Calculated properties

B3PW91 run on cinnabar-type cadmium telluride (remark: doubtful) finished: calculated bandgap energy = 1.2 eV [observed: CdTe (F-43m): band gap = 1.44 eV (298 K)]
optB88-vdW run on C2H6Hg in P21/c, monoclinic finished: calculated bandgap energy = 4.2 eV
TM run on Cd3PbTe4 in Pm-3m, cubic finished: calculated bandgap energy = 0.0 eV
HSE06 run on Fe3GaMg2 in R-3m, rhombohedral finished: calculated bandgap energy = 0.0 eV
PBEsol+D3(BJ) run on C2N4O4Te3 in C2/c, monoclinic finished: calculated bandgap energy = 0.8 eV
HISS+SOC run on RuTa5 in Cmmm, orthorhombic, applied [010]–[100] shear of +3% finished: calculated bandgap energy = 0.0 eV
RS-DDH run on CsScTe2 in P63/mmc finished: calculated bandgap energy = 1.5 eV
HSE06 run on L12 GaPt3, applied [110]–[001] shear of +6.75% finished: calculated bandgap energy = 0.0 eV
HSE12+SOC run on Ag3Pt in Pm-3m, cubic finished: calculated bandgap energy = 0.0 eV
HSE06 run on CoFe4NiPd2 in I4/mmm, tetragonal, (001) plane strained biaxially by +1.2% finished: calculated bandgap energy = 0.0 eV
DD-RSH-CAM run on BaSiP2O8 in C2/m finished: calculated bandgap energy = 9.9 eV
TASK run on C6Ge6Si3Sn in Pm, monoclinic, (001) plane strained biaxially by -1% finished: calculated bandgap energy = 0.7 eV
LDA run on Nb4Ta3 in R3m, rhombohedral finished: calculated bandgap energy = 0.0 eV
LDA run on κ-alumina finished: calculated bandgap energy = 5.1 eV [observed: Al2O3 (phase not stated): band gap = 9.0 eV (bulk)]
HSE12s run on GeMgO6Te in P312, trigonal finished: calculated bandgap energy = 5.3 eV
HSE06 run on Cu2MgS2SeSiTe in Cc, monoclinic finished: calculated bandgap energy = 0.0 eV
HSE06+D3(BJ) run on C13H10P4O5 in C2 finished: calculated bandgap energy = 3.0 eV
QSGW run on Li2HfF6 in P-31m, at 3 GPa (remark: doubtful: the step to a band edge, which was taken from another method's bands, may not hold here) finished: calculated bandgap energy = 13.9 eV
HSE12s+SOC run on CaGaIrSn in Cmc21, orthorhombic, pressurized to 1.5 GPa finished: calculated bandgap energy = 0.0 eV
PBEsol run on Fe5Co2Ni5 in C2/m, +3.38% shear strain between [010] and [001] finished: calculated bandgap energy = 0.0 eV
HSE06 run on Co2FePt5 in Cmmm, orthorhombic finished: calculated bandgap energy = 0.0 eV
LAK run on CoNi2Ti in P4/mmm, tetragonal, (001) plane strained biaxially by +2% (remark: doubtful) finished: calculated bandgap energy = 0.0 eV
HSE06@PBE run on H7K3Si in P4/mbm, tetragonal finished: calculated bandgap energy = 4.1 eV
HSE06 run on InRu2Ta in Fm-3m, cubic (remark: doubtful) finished: calculated bandgap energy = 0.4 eV
sX-LDA run on cadmium diarsenide in I4122, tetragonal finished: calculated bandgap energy = 0.7 eV [observed: band gap = 1.0 eV (approximate value, crystalline)]
r2SCAN run on Cl4KLa in P4/mmm, tetragonal, using the KLaBr4 cell parameters finished: calculated bandgap energy = 3.4 eV
PBEsol run on Hf2PbC in P63/mmc finished: calculated bandgap energy = 0.0 eV
HSE06 run on Co6W7 in R-3m, rhombohedral, +2.4% equibiaxial strain in (10-10), other strain components zero finished: calculated bandgap energy = 0.0 eV
HSE06 run on BCuGeS4 in I-4, tetragonal finished: calculated bandgap energy = 3.0 eV
r2SCAN+D3(BJ) run on C2I4O2Pt2 in C2/c, monoclinic, (001) plane strained biaxially by -2.25% finished: calculated bandgap energy = 1.8 eV
GW (G0W0 from HSE06) run on orthorhombic calcium zirconate in Pnma, orthorhombic finished: calculated bandgap energy = 6.3 eV
r2SCAN run on CoMo5Pd3Pt in Pmm2, orthorhombic, using the Cu5CoPd3Pt cell parameters finished: calculated bandgap energy = 0.0 eV